First-principles data

* a-InGaZnO (In:Ga:Zn = 1:1:2), O atom (neighbours Ga at 1.78 Å (which has 4 O), In at 2.05 Å (5 O), Zn at 2.10 Å (5 O)), pristine structure from quench run 5, 1 eV line broadening, absolute energy scale set by the measured peak of ZnO: r²SCAN with half a core hole (remark: such values missed their lab check; a learned potential made the glass) energy of the 5th of 6 peaks in the oxygen K-edge X-ray absorption spectrum 542.0 eV, energy of the 6th of 6 peaks in the oxygen K-edge X-ray absorption spectrum 545.8 eV
* a-InZnO (In:Zn = 1:2), O atom (neighbours Zn at 2.02 Å (which has 4 O), In at 2.12 Å (5 O), Zn at 2.16 Å (5 O), In at 2.19 Å (4 O); 2.85 Å from the defect) at an O vacancy (charge 0; the missing O was bonded to 2 In and 1 Zn; nearest metals Zn at 1.6 Å, In at 1.7 Å, In at 1.8 Å, In at 3.3 Å and Zn at 3.6 Å), broadened by 1 eV, energy scale aligned to the experimental peak of ZnO: r²SCAN with half a core hole (remark: such values missed their lab check; a learned potential made the glass) energy of the 5th of 5 peaks in the oxygen K-edge X-ray absorption spectrum 544.5 eV
* a-InGaZnO (In:Ga:Zn = 4:1:1), O atom (neighbours Ga at 1.93 Å (which has 4 O), In at 2.11 Å (5 O), In at 2.13 Å (5 O), In at 2.24 Å (6 O)), pristine structure from quench run 5, 1 eV line broadening, absolute energy scale set by the measured peak of ZnO: r²SCAN with a full core hole (remark: such values missed their lab check; a learned potential made the glass) energy of the 5th of 5 peaks in the oxygen K-edge X-ray absorption spectrum 546.9 eV
* Ga2O3 with an amorphous structure, O atom (neighbours Ga at 1.80 Å (which has 4 O), Ga at 1.84 Å (4 O), Ga at 2.10 Å (5 O); 2.5 Å from the defect) at an O vacancy (charge 0; the missing O was bonded to 4 Ga; nearest metals Ga at 1.2 Å, Ga at 1.7 Å, Ga at 2.2 Å, Ga at 2.5 Å and Ga at 3.5 Å), broadened by 1 eV, energy scale aligned to the experimental peak of ZnO: LAK with a full core hole on r²SCAN geometries (remark: such values missed their lab check; a learned potential made the glass) energy of the 5th of 5 peaks in the oxygen K-edge X-ray absorption spectrum 546.7 eV
* a-InGaZnO (In:Ga:Zn = 2:1:1), O atom (neighbours Ga at 1.85 Å (which has 4 O), Zn at 1.91 Å (4 O), In at 2.23 Å (5 O), In at 2.24 Å (6 O); 3.13 Å from the defect) at an O vacancy (charge +2; the missing O was bonded to 1 In and 2 Ga; nearest metals Ga at 1.7 Å, Ga at 2.2 Å, In at 2.3 Å, Zn at 3.1 Å and In at 3.3 Å), broadened by 1 eV, energy scale aligned to the experimental peak of ZnO: LAK with a full core hole on r²SCAN geometries (remark: such values missed their lab check; a learned potential made the glass; includes a lasting rearrangement of the glass) energy of the 5th of 5 peaks in the oxygen K-edge X-ray absorption spectrum 546.5 eV